Computed values

When tetragonal Mg5GaSn (space group P4/mmm) is calculated with r2SCAN, the volume is 22.0 Å³/atom.

When NiRhPt2 (space group I4/mmm) is calculated with r2SCAN, the volume is 13.9 Å³/atom.

We ran r2SCAN on Ti4AlC2Se (space group P-6m2) and found that its volume is 13.7 Å³/atom.

When Ti3Ta (space group Cmcm) is calculated with r2SCAN, the volume is 17.5 Å³/atom.

We ran r2SCAN on rhombohedral Ca4RhAu2 (space group R-3m) and found that its volume is 25.4 Å³/atom.

When orthorhombic LaMgGa6 (space group Pmm2) is calculated with r2SCAN, the volume is 20.0 Å³/atom.

We ran r2SCAN on tetragonal PdAgAu2 (space group P4/mmm) and found that its volume is 16.7 Å³/atom.

We ran r2SCAN on cubic BiPdF6 (space group Fm-3m) and found that its volume is 19.1 Å³/atom.